[r2SCAN+rVV10 with HSE06 band edges] InSb(110)/AlTaO4(010) heterojunction: valence band discontinuity ΔEv (positive if higher in InSb) = 2.96 eV, conduction band discontinuity ΔEc (positive if higher in InSb) = -1.94 eV
[r2SCAN+rVV10 with HSE06 band edges] AgAlSe2(103)/AgGaS2(103) heterojunction, lattice match 2 (remark: not checked against measurements): valence band discontinuity ΔEv (positive if higher in AgAlSe2) = 0.20 eV, conduction band discontinuity ΔEc (positive if higher in AgAlSe2) = 0.24 eV
[r2SCAN+rVV10 with HSE06 band edges] Fm-3m NiO(100) on P42/mnm NiF2(100): valence band discontinuity ΔEv (positive if higher in NiO) = 2.83 eV, conduction band discontinuity ΔEc (positive if higher in NiO) = 1.47 eV
[r2SCAN+rVV10] InGaP2(112) [zincblende (110)]/ZnGeAs2(110) heterojunction, lattice match 2 (remark: not checked against measurements): valence band discontinuity ΔEv (positive if higher in InGaP2) = -0.42 eV, conduction band discontinuity ΔEc (positive if higher in InGaP2) = 0.37 eV